Q: What does r²SCAN on HSE06 geometries give for the complex formed by a Zn vacancy defect and F at the O position in B4 ZnO (charge +1, spin 1, about Cs symmetry, nucleus: Zn with 4 O at 1.94 to 2.01 Å, 2.01 Å from the atom with the most spin, mean of 2 alike, the lower in isotropic coupling's size of 2 such) (remark: the isotropic part lacks core polarization)?
A: The isotropic part of the zinc-67 hyperfine coupling is -10.1 MHz and the ⁶⁷Zn anisotropic hyperfine constant b (A∥ = a + 2b) is 1.32 MHz.